DFT results

When an In substitutional on Al (site 3 of 5) in tetragonal titanium trialuminide (TiAl₃) (space group I4/mmm, tetragonal) (x_In = 8.33%) is calculated with r²SCAN, the density of states within about 0.4 eV of the Fermi level is 0.365 states/eV per atom.